First-principles data

Compound & Space group & Case & Functional & Formation energy E$_{f}$ [eV] \\
\hline
Cu2GeTe3 & Cc & neutral Te vacancy (site 3 of 3), 36-atom cell, from the pure elements & r²SCAN & 1.62 \\
intermetallic Sc$_{2}$ZrGa$_{9}$ & #123 & neutral O interstitial defect (O$_{\mathrm{i}}$), 24-atom cell, from the pure elements & SevenNet-0 (machine-learned potential) & -2.38 \\
Pb$_{2}$Cd$_{2}$S$_{3}$Te & #6 & neutral Te-on-S antisite (Te$_{\mathrm{S}}$) (site 2 of 3), 32-atom cell, from the pure elements & PET-MAD-S 1.6 (machine-learned potential) & 0.61 \\
Au12Ag3Zn & P4/mmm & neutral Ag vacancy (site 1 of 2), 32-atom cell, from the pure elements & SevenNet-l3i5 (machine-learned potential) & 0.51 \\